Computed values

With LAK on r2SCAN geometries, we obtain for an O atom (bonded to 2 Ga; 3.87 Å from the defect) at an O vacancy holding one H (charge +1; as H on metal; the missing O was bonded to 1 In, 1 Ga and 1 Zn; nearest metals Ga at 2.0 Å, In at 2.1 Å, Zn at 2.7 Å, In at 3.1 Å and Ga at 3.4 Å) in a-InGaZnO4 obtained at a quenching rate of 270 K ps⁻¹ (remark: such values missed their lab check; a learned potential made the glass) a ¹⁷O NMR quadrupolar coupling parameter C_Q of -5.20 MHz.